DFT results

[HSEsol] ordered LaCl1.5I1.5 (Amm2, no. 38), [100] axis strained uniaxially by +0.75%: calculated direct band gap = 2.729 eV
[HSE06] CdSnSe2 (R3m, no. 160): calculated Eg = 1.17 eV
[PBE] RuIrGeSi (Pmn21, no. 31): V/N = 14.6 A^3/atom
[PBE] Ti2CrN3 (P-3m1): density of states within about 0.2 eV of the Fermi energy = 0.486 states/eV per atom, spin polarization near EF = 12.68 %, maximum local spin moment = 2.279 Bohr magnetons